DFT results

compound	system	theory	remark	C_Q(⁷¹Ga) [MHz]
InGaZnO4 quenched into the amorphous state at 3 K ps⁻¹	Ga atom (bonded to 5 O; 3.88 Å from the defect) at an O vacancy (charge +2; the missing O was bonded to 1 In, 1 Ga and 2 Zn; nearest metals Zn at 2.2 Å, In at 2.5 Å, Ga at 2.7 Å, Zn at 3.0 Å and In at 3.5 Å)	LAK on r²SCAN geometries	such values missed their lab check; a learned potential made the glass; includes a lasting rearrangement of the glass	17.3